First-principles data

DFT-r2SCAN run on Mn4CSe2 (I4122) finished: calculated smallest direct gap = 1.00 eV
DFT-HSE06 run on Ba2ThO4 (C2/m) finished: calculated smallest direct gap = 4.41 eV
r2SCAN+U run on Mg3CoO4 (Pm-3m) finished: calculated smallest direct gap = 3.33 eV
r2SCAN+U run on Li3NiF6 (P1) finished: calculated smallest direct gap = 1.39 eV
DFT-HSE06 run on Ni2ZrS4 (I41/a) finished: calculated smallest direct gap = 1.29 eV
DFT-HSE06 run on IrVO4 (Cc) finished: calculated smallest direct gap = 1.06 eV
DFT-HSE06 run on Li2Ge2O5 (lithium digermanate) (Ccc2) finished: calculated smallest direct gap = 5.48 eV
DFT-r2SCAN run on CuBC4N4 (copper(I) tetracyanoborate) (P-43m) finished: calculated smallest direct gap = 3.60 eV
r2SCAN+U run on Mn3(BO3)2 (manganese orthoborate) (R32) finished: calculated smallest direct gap = 3.35 eV
DFT-HSE06 run on Pb2LuNbO6 (R3) finished: calculated smallest direct gap = 4.05 eV
r2SCANh run on CaBeS2 (I-42d) finished: calculated smallest direct gap = 3.97 eV, density = 2.49 g/cm3, energy above the lowest-energy combination of other phases = 197 meV/atom
r2SCAN+rVV10 run on CsNaMn2As2 (P4/nmm) finished: calculated smallest direct gap = 1.15 eV
DFT-HSE06 run on Ra2ZnAs2 (Ibam) finished: calculated smallest direct gap = 1.41 eV
DFT-PBE run on Li5MnO4 (C2/m) finished: calculated smallest direct gap = 1.36 eV
DFT-HSE06 run on HfOS (P3m1) finished: calculated smallest direct gap = 3.62 eV
DFT-r2SCAN run on Na3AsF6 (Aem2) finished: calculated smallest direct gap = 5.44 eV
r2SCANh run on BaGe2S5 (C2) finished: calculated smallest direct gap = 3.70 eV, density = 3.61 g/cm3, energy above the lowest-energy combination of other phases = 36 meV/atom; vs measured: BaGe2S5 (cubic, Fd-3m): density = 3.48 g/cm³
r2SCAN+U run on Ba4Co3O9 (Imm2) finished: calculated smallest direct gap = 1.39 eV
DFT-HSE06 run on cubic perovskite caesium tantalate finished: calculated smallest direct gap = 3.11 eV
DFT-HSE06 run on Lu3O4F (R-3m) finished: calculated smallest direct gap = 5.60 eV, density = 9.48 g/cm3
PBE0 run on CsSbF6 (caesium hexafluoroantimonate) (P3m1) finished: calculated smallest direct gap = 8.81 eV, density = 3.24 g/cm3, energy above the lowest-energy combination of other phases = 10 meV/atom
DFT-HSE06 run on TaBS4 (I222) finished: calculated smallest direct gap = 2.62 eV
DFT-HSE06 run on SrSmAlO4 (I4mm) (remark: 4f levels left out) finished: calculated smallest direct gap = 5.22 eV
DFT-HSE06 run on Na4Au2O (I4/mmm) finished: calculated smallest direct gap = 1.95 eV